Computed values

A film, in (0001) orientation, of Ti (thickness ≈ 12 Å, Zr substituted for the outermost Ti) was studied in PBE, where its density of states within about 0.2 eV of the Fermi level equals 0.879 states/eV per atom. A two-dimensional crystal of ordered Zr₀.₅Ti₀.₅Br (P3m1, no. 156) (N = 3 layers) was studied in PBE+D3(BJ), where its density of states within about 0.2 eV of the Fermi level equals 0.602 states/eV per atom. Within PBE, a Ti₂CSn MAX phase(112̄0) slab (6.3 Å thick film) is found to have a density of states within about 0.2 eV of the Fermi level of 0.877 states/eV per atom. Within PBE, a NiRuSi₄(112̄0) slab (R3̄m, no. 166) (5.8 Å thick film) (remark: doubtful) is found to have a density of states within about 0.2 eV of the Fermi level of 0.442 states/eV per atom. Within PBEsol, a GaPt(110) slab (P2₁3, no. 198) (3.5 Å thick film) is found to have a density of states within about 0.2 eV of the Fermi level of 0.524 states/eV per atom. Within PBEsol, a NiFeBeSi(110) slab (F4̄3m, no. 216) (3.8 Å thick film) (remark: doubtful) is found to have a density of states within about 0.2 eV of the Fermi level of 0.967 states/eV per atom. Within PBE+D3(BJ), a two-dimensional crystal of ordered Hf₀.₅Ti₀.₅SSe (Pm, no. 6) (N = 2 layers) (remark: doubtful) is found to have a density of states within about 0.2 eV of the Fermi level of 0.093 states/eV per atom. A film, in (111) orientation, of Cu (thickness ≈ 10 Å, Ir substituted for the outermost Cu) was studied in revPBE, where its density of states within about 0.2 eV of the Fermi level equals 0.787 states/eV per atom. Within PBE, a C49 TiSi₂(001) slab (7.1 Å thick film) is found to have a density of states within about 0.2 eV of the Fermi level of 0.456 states/eV per atom. Within r²SCAN+rVV10, In2PSb (P3m1) is found to have a density of states within about 0.2 eV of the Fermi level of 0.028 states/eV per atom. Within r²SCAN+rVV10, 1T-PtSe₂ (P3̄m1, no. 164) is found to have a density of states within about 0.2 eV of the Fermi level of 0.198 states/eV per atom and a mean Fermi velocity of 4.578 10⁵ m/s. Within LDA, W₂NbSi₆ (C2/m, no. 12) is found to have a density of states within about 0.2 eV of the Fermi level of 0.274 states/eV per atom. Within LDA, a CuAl(112̄0) slab (P6̄m2, no. 187) (8.3 Å thick film) is found to have a density of states within about 0.2 eV of the Fermi level of 0.359 states/eV per atom. Within r²SCAN, Cu3Al (Pmmn) is found to have a density of states within about 0.2 eV of the Fermi level of 0.307 states/eV per atom. Within RPBE, MnP-type PtSi is found to have a density of states within about 0.2 eV of the Fermi level of 0.244 states/eV per atom. Within PBE, a GaSb(100) slab (I4̄m2, no. 119) (8.3 Å thick film) is found to have a density of states within about 0.2 eV of the Fermi level of 0.386 states/eV per atom. A film, in (110) orientation, of Ta (~14 Å thick) was studied in PBE, where its density of states within about 0.2 eV of the Fermi level equals 1.241 states/eV per atom. Within PBEsol, an ordered NiSi₀.₅Ge₀.₅(010) slab (Pmc2₁, no. 26) (5.7 Å thick film) is found to have a density of states within about 0.2 eV of the Fermi level of 0.627 states/eV per atom. Within LDA, Sn₂AuPd₂Ag (P3̄m1, no. 164) is found to have a density of states within about 0.2 eV of the Fermi level of 0.280 states/eV per atom. Within LDA, WTa₂ (Fmmm, no. 69) is found to have a density of states within about 0.2 eV of the Fermi level of 0.903 states/eV per atom and a mean Fermi velocity of 5.771 10⁵ m/s. The (001) surface of Mg (Fm-3m) (20.3 Å film) was studied in PBE, where its density of states within about 0.2 eV of the Fermi level equals 0.504 states/eV per atom. TiGeSi (Fdd2) was studied in optB86b-vdW, where its density of states within about 0.2 eV of the Fermi level equals 0.363 states/eV per atom. a WGe₂(100) slab (I4/mmm, no. 139) (6.7 Å thick film) was studied in optB86b-vdW, where its density of states within about 0.2 eV of the Fermi level equals 0.761 states/eV per atom. TiSi (Cmmm, no. 65) was studied in PBEsol, where its density of states within about 0.2 eV of the Fermi level equals 0.548 states/eV per atom. A sheet of NiSBr (Pmmn) (2 layers) was studied in LDA, where its density of states within about 0.2 eV of the Fermi level equals 0.627 states/eV per atom. an Ir₂MoZrSi₂(100) slab (Pmn2₁, no. 31) (7.6 Å thick film) was studied in r²SCAN, where its density of states within about 0.2 eV of the Fermi level equals 0.679 states/eV per atom. A film, in (001) orientation, of VSr₂O₄ (thickness ≈ 13 Å, Ca substituted for the outermost Sr) was studied in PBEsol, where its density of states within about 0.2 eV of the Fermi level equals 0.403 states/eV per atom, its spin polarisation near the Fermi level equals 83.87 % and its largest spin moment on one atom equals 0.675 μB. Sn₄Ni₃ (C2/m, no. 12) was studied in PBEsol, where its density of states within about 0.2 eV of the Fermi level equals 0.397 states/eV per atom. Within PBE, rutile-type IrO₂ is found to have a density of states within about 0.2 eV of the Fermi level of 0.483 states/eV per atom. Within PBE, a Rh₃W(0001) slab (P6₃/mmc, no. 194) (10.8 Å thick film) is found to have a density of states within about 0.2 eV of the Fermi level of 1.105 states/eV per atom. The (100) surface of beta-Sn (I41/amd) (8.7 Å film) was studied in PBE+SOC, where its density of states within about 0.2 eV of the Fermi level equals 0.548 states/eV per atom. Within PBEsol, an Al₂NiCo(100) slab (P2₁, no. 4) (13.7 Å thick film) is found to have a density of states within about 0.2 eV of the Fermi level of 0.667 states/eV per atom.